Formula & Symmetry & System & Functional & Result \\
\hline
NbWO$_4$ & #8 & - & GGA-PBE & density of electronic states g(E) within roughly 0.2 eV on either side of the Fermi level 0.334 states/eV per atom \\
ordered BiSbS$_{1.5}$Te$_{1.5}$ & #8 & freestanding sheet, 2 monolayers & SCAN & theoretical smallest direct gap 0.534 eV \\
Cd$_2$ZnS$_3$(100) surface & #5 & t$_{film}$ = 6.0 Å & r²SCAN+D4 & valence band maximum below the vacuum level 6.22 eV \\
ordered Sn$_{0.5}$Si$_{0.5}$C & #186 & - & PBE0@PBE & theoretical smallest direct gap 3.901 eV \\
monoclinic Ga4InAlN6 & Cm, no. 8 & - & MACE-MPA-0+D3(BJ) (machine-learned potential) & shear modulus (VRH average) 95.43 GPa; Young's modulus E in the Hill approximation 240.0 GPa; ω$_{max}$(Γ) of the simulation cell 694.9 cm^-1; energy of mixing ΔE$_{mix}$ (reference states: AlIn$_5$N$_6$ and AlGa$_5$N$_6$, both in space group P31m) 8.660 meV/atom; VRH Poisson's ratio 0.258; Vickers hardness predicted by an empirical model 14.41 GPa \\
AsPTe3 & C2/m & - & r²SCAN+D3(BJ) & mean atomic volume 27.9 A^3/atom \\
Cd3ZnTe2Se2 & Amm2 & - & PET-OMAD-S+D3(BJ) (machine-learned potential) & shear modulus (VRH average) 15.18 GPa; Young's modulus E in the Hill approximation 41.48 GPa; ω$_{max}$(Γ) of the simulation cell 193.7 cm^-1; energy of mixing ΔE$_{mix}$ (reference states: Cd$_3$ZnTe$_4$ and Cd$_3$ZnSe$_4$, both in space group Amm2) 15.84 meV/atom; VRH Poisson's ratio 0.366; polycrystalline longitudinal sound velocity 3.481 km s⁻¹ \\
fcc Ir & Fm-3m & Co substituting for Ir, 1 in 27 & GGA-PBEsol & density of electronic states g(E) within roughly 0.4 eV on either side of the Fermi level 0.925 states/eV per atom; spin polarization around the Fermi energy 1.61 %; net spin magnetization integrated over the cell 1.224 Bohr magnetons; maximum local spin moment 0.791 Bohr magnetons \\